First-principles data

Crystal, System, Functional, Remark, Transition-state energy relative to the gas-phase reactant [eV]
decomposition of surface-bound CH₃OH to surface-bound CH₂OH and H on Mo(110) with 6.2 coadsorbed Br atoms per nm², surface cell area 1.12 nm², r²SCAN+rVV10//rev-vdW-DF2, the same calculation in rev-vdW-DF2 missed its lab check on clean surfaces' barriers; any barrier to entering the layer is left out, 0.11